DFT results

CH2 adsorbed on hydroxylated α-quartz SiO2(0001) with 9.7 geminal OH groups per nm², molecular adsorption, coverage 0.70 nm⁻² by rev-vdW-DF2//r2SCAN+rVV10 (remark: the same calculation in r2SCAN+rVV10 missed its lab check; at best metastable, as a reacted form is lower in r2SCAN+rVV10) -> binding energy to the surface (negative if bound) -1.13 eV